Formula & Space group & Theory & Result \\
\hline
Li$_2$Ba$_3$TaO$_6$ & P$\bar{3}$m1, No. 164 & DFT-r2SCAN & ħω_p (intraband, unscreened) 1.28 eV; smallest eigenvalue of the unscreened plasma frequency tensor 0.61 eV; lowest plasmon energy ħω_pl 1.06 eV; width Δ(ħω) of the transparency band above the plasmon 3.32 eV; opaque-surface solar absorptance α$_{sol}$ 85 %; luminous transmittance T$_{lum}$ for a 10 nm thin film 93 % \\
Ba2Zn3Ga5 & P-4m2 & DFT-r2SCAN & ħω_p (intraband, unscreened) 4.67 eV; smallest eigenvalue of the unscreened plasma frequency tensor 3.63 eV; lowest plasmon energy ħω_pl 11.53 eV; −ε$_1$/ε$_2$ at 633 nm 0.24; opaque-surface solar absorptance α$_{sol}$ 37 %; luminous transmittance T$_{lum}$ for a 10 nm thin film 22 % \\
La$_2$YPd$_4$Ge$_3$ & P$\bar{4}$m2, No. 115 & DFT-r2SCAN & ħω_p (intraband, unscreened) 3.50 eV; smallest eigenvalue of the unscreened plasma frequency tensor 2.90 eV; lowest plasmon energy ħω_pl 12.88 eV; −ε$_1$/ε$_2$ at 633 nm 0.01; opaque-surface solar absorptance α$_{sol}$ 47 %; luminous transmittance T$_{lum}$ for a 10 nm thin film 31 % \\
TaVMn$_2$Fe$_2$Ge$_2$ & P$\bar{4}$m2, No. 115 & DFT-r2SCAN & ħω_p (intraband, unscreened) 2.44 eV; smallest eigenvalue of the unscreened plasma frequency tensor 2.22 eV; lowest plasmon energy ħω_pl 19.23 eV; opaque-surface solar absorptance α$_{sol}$ 43 %; luminous transmittance T$_{lum}$ for a 10 nm thin film 18 %; spectral extent of optical hyperbolicity 0.00 eV \\
Y$_2$TiPt$_9$ & P4/mmm, No. 123 & DFT-r2SCAN & ħω_p (intraband, unscreened) 3.75 eV; smallest eigenvalue of the unscreened plasma frequency tensor 3.53 eV; lowest plasmon energy ħω_pl 12.46 eV; opaque-surface solar absorptance α$_{sol}$ 42 %; luminous transmittance T$_{lum}$ for a 10 nm thin film 12 %; spectral extent of optical hyperbolicity 0.00 eV \\
BaZn$_3$Sb$_3$ & R$\bar{3}$, No. 148 & r2SCAN+rVV10 & ħω_p (intraband, unscreened) 2.41 eV; smallest eigenvalue of the unscreened plasma frequency tensor 1.39 eV; lowest plasmon energy ħω_pl 12.05 eV; opaque-surface solar absorptance α$_{sol}$ 62 %; luminous transmittance T$_{lum}$ for a 10 nm thin film 42 %; spectral extent of optical hyperbolicity 0.00 eV \\
Y$_6$PtS$_5$ & C2/m, No. 12 & DFT-r2SCAN & ħω_p (intraband, unscreened) 1.97 eV; smallest eigenvalue of the unscreened plasma frequency tensor 1.81 eV; −ε$_1$/ε$_2$ at 633 nm 0.53; opaque-surface solar absorptance α$_{sol}$ 48 %; luminous transmittance T$_{lum}$ for a 10 nm thin film 51 %; avg. Im ε$_{inter}$ for λ from 800 to 2500 nm 31 \\
Y2IrGa3 & P63/mmc & DFT-r2SCAN & ħω_p (intraband, unscreened) 2.05 eV; smallest eigenvalue of the unscreened plasma frequency tensor 1.86 eV; lowest plasmon energy ħω_pl 15.08 eV; opaque-surface solar absorptance α$_{sol}$ 49 %; luminous transmittance T$_{lum}$ for a 10 nm thin film 22 %; spectral extent of optical hyperbolicity 0.00 eV \\
ZrMn$_2$Si$_2$ & I4/mmm, No. 139 & DFT-r2SCAN & ħω_p (intraband, unscreened) 4.22 eV; smallest eigenvalue of the unscreened plasma frequency tensor 3.81 eV; lowest plasmon energy ħω_pl 18.90 eV; opaque-surface solar absorptance α$_{sol}$ 45 %; luminous transmittance T$_{lum}$ for a 10 nm thin film 25 %; spectral extent of optical hyperbolicity 0.00 eV \\
Sc$_5$Au$_3$ & P6$_3$/mcm, No. 193 & DFT-r2SCAN & ħω_p (intraband, unscreened) 1.73 eV; smallest eigenvalue of the unscreened plasma frequency tensor 1.64 eV; lowest plasmon energy ħω_pl 11.30 eV; −ε$_1$/ε$_2$ at 633 nm 0.10; opaque-surface solar absorptance α$_{sol}$ 44 %; luminous transmittance T$_{lum}$ for a 10 nm thin film 32 % \\
Ti$_2$AgC & R$\bar{3}$m, No. 166 & DFT-r2SCAN & ħω_p (intraband, unscreened) 3.17 eV; smallest eigenvalue of the unscreened plasma frequency tensor 2.25 eV; lowest plasmon energy ħω_pl 11.68 eV; −ε$_1$/ε$_2$ at 633 nm 0.21; opaque-surface solar absorptance α$_{sol}$ 44 %; luminous transmittance T$_{lum}$ for a 10 nm thin film 40 % \\
Mg$_{12}$RhZn$_6$ & R$\bar{3}$, No. 148 & DFT-r2SCAN & ħω_p (intraband, unscreened) 4.48 eV; smallest eigenvalue of the unscreened plasma frequency tensor 4.13 eV; lowest plasmon energy ħω_pl 11.48 eV; −ε$_1$/ε$_2$ at 633 nm 0.97; opaque-surface solar absorptance α$_{sol}$ 22 %; luminous transmittance T$_{lum}$ for a 10 nm thin film 16 % \\